Al₃GdLa₂Te₆ in P1 was studied in HSE06 (remark: doubtful: it includes the strain energy of another functional's geometry), where its excess enthalpy over a mechanical mixture of Pm LaAlTe₂ and Pm GdAlTe₂ equals 2.895 meV atom⁻¹.